compound	case	theory	remark	result
bare Ru(0001)	reaction [C6H17N2Si]* + TiCl4 → Cl* + [C6H17N2Si]TiCl3* at a full inhibitor layer of bis(dimethylamino)dimethylsilane (bound by SiMe2(NMe2)2 → SiC6H17N2* + ½ H2; 1.9 per nm²), 1.57 nm² cell, gas at 10 Pa	transition-state theory on r2SCAN+rVV10	not checked against measurements; from a constrained structure, not a true saddle; the adsorbed precursor is ionized, so this holds only at about one per cell; the product can fall back, so it assumes a further step that takes 1 s; with estimated vibrations	log10 of the net turnover frequency in s⁻¹ at 150 °C, neglecting competing reactions -1.0; log10 of the net turnover frequency in s⁻¹ at 250 °C, neglecting competing reactions -3.2; log10 of the net turnover frequency in s⁻¹ at 350 °C, neglecting competing reactions -4.7
the reaction AlH(CH3)2* → AlH(CH3)* + CH3* on Al-terminated θ-CuAl2(001)	-	r2SCAN+rVV10//rev-vdW-DF2	the same calculation in rev-vdW-DF2 missed its lab check	Ea from the adsorbed reactant 0.10 eV; energy of the activated complex relative to the reactant in the gas phase -1.61 eV
gas-phase reaction TaCl5 + NH3 → TaCl4(NH2) + HCl	-	transition-state theory on CCSD(T)//PBE0-D3(BJ)	not checked against measurements; the barrier from the reactants' complex may be much higher	log10 of the pseudo-first-order rate constant in s⁻¹ at 100 Pa of co-reactant and 200 °C -0.2; log10 of the pseudo-first-order rate constant in s⁻¹ at 100 Pa of co-reactant and 300 °C 0.3; log10 of the pseudo-first-order rate constant in s⁻¹ at 100 Pa of co-reactant and 400 °C 0.7
wurtzite AlN co-doped with Zn (25% of cation sites) and Sn (25% of cation sites)	zero stress, one Al24Zn12Sn12N48 special quasirandom structure (SQS)	HSE	-	stiffened longitudinal acoustic velocity along c 8.06 km s⁻¹
Al(110) + 2.2 O/nm² (adsorbed on the bare surface)	A = 0.90 nm² per surface cell	r2SCAN+rVV10	-	mean QTAIM (Bader) atomic charge of added O bonded to 3 Al -1.84 e; average O-Al distance for added O with 3 bonded Al neighbors 1.835 Å
gaseous CH2Cl	name: chloromethyl radical	r2SCAN-D4//ωB97X-D3(BJ)	not checked against measurements	IP_vert 9.04 eV; electron affinity at the fixed neutral geometry -0.19 eV; anion VDE 1.35 eV
gaseous Zr(NH2)(NMe2)2	name: amidobis(dimethylamido)zirconium	r2SCAN-D4//ωB97X-D3(BJ)	not checked against measurements	IP_vert 5.39 eV; first adiabatic ionization energy 5.37 eV; adiabatic electron affinity (AEA) 0.00 eV; anion VDE 0.14 eV
dried amorphous SiO2 surface with strained, exposed Si and a free OH density of 1.4 nm⁻²	C atom (bonded to 3 H and C) of intact adsorbed HexSH, surface concentration Γ = 0.69 nm⁻²	r2SCAN+rVV10	one small patch, and a learned potential made the glass; the surface is metastable, as it has a lower form	bond length d(C-H) 1.09 Å; C-C bond distance 1.52 Å; vertical distance above the highest heavy atom of the adsorbate-free surface -0.5 Å
reaction Rh(acac)(CO)2(g) + Al(CH3)3(g) → RhAl(s) + CH3CCC(CH3)O(g) + C2H2(g) + 3 CO(g) + 4 H2(g)	acac: acetylacetonate	ωB97M(2) with measured sublimation enthalpies and rev-vdW-DF2's formation energy of the solid	the same calculation in ωB97M-V missed its lab check	ΔH_298K for the reaction 4.84 eV
β-N4Si3	B_Si–P_Si center, -1 charge state, S = 1/2, symmetry close to C1	HSE	this charge is never the stable one	combined contribution of all boron atoms to the net spin magnetisation 0.06 electrons; combined contribution of all nitrogen atoms to the net spin magnetisation 0.36 electrons; combined contribution of all phosphorus atoms to the net spin magnetisation 0.36 electrons; combined contribution of all silicon atoms to the net spin magnetisation 0.22 electrons
surface step cyclo[CH(SiCl)CHCHCHCH]* → cyclo[CH(Si)CHCHCHCH]* + Cl* on the Ni-terminated δ-Ni2Si(100) surface, axes b < a < c	-	harmonic transition-state theory on r2SCAN+rVV10//rev-vdW-DF2	the same calculation in rev-vdW-DF2 missed its lab check on barriers; no saddle, as the path falls straight to the products	log₁₀ of the forward rate constant kf (s⁻¹) at 200 °C 12.2; log₁₀ of the forward rate constant kf (s⁻¹) at 300 °C 12.2; log₁₀ of the forward rate constant kf (s⁻¹) at 400 °C 12.2; log10 of the reverse rate coefficient in s⁻¹ per surface site at 300 °C, for unit coverages of the reacting species 8.5
bare InP(111)A-(2×2)	reaction Zn(C2H5)2(g) → ZnC2H5* + C2H5* (dissociative adsorption; ZnC2H5 goes to the P atom and C2H5 to the In atom) at two bonded surface atoms (bare In and bare P), lateral cell area of 1.80 nm²	rev-vdW-DF2//r2SCAN+rVV10	r2SCAN+rVV10 missed its lab check on barriers	forward reaction barrier from the adsorbed state 0.20 eV; transition-state energy relative to the separated reactants -0.36 eV; activation energy for the back reaction 1.36 eV; overall activation energy, largest rise from any state to a later one 0.20 eV